Computed values

Within HSE06 on r2SCAN geometries, an O atom (bonded to 4 In; 3.12 Å from the defect) at an O vacancy with one H 3.5 Å away (charge -1; as H on metal; the missing O was bonded to 2 In and 1 Ga; the metals nearest to the vacant site are In at 1.7 Å, In at 1.8 Å, In at 2.1 Å, In at 3.0 Å and In at 3.6 Å) in amorphous In-Ga-Zn oxide (In:Ga:Zn = 4:1:1) (remark: such values missed their lab check; a learned potential made the glass; it may ionize in a larger cell; metals trap two of the electrons, and in HSE06 such forms are almost never as stable as charge +1) is found to have a quadrupole coupling C_Q of ¹⁷O of -3.12 MHz.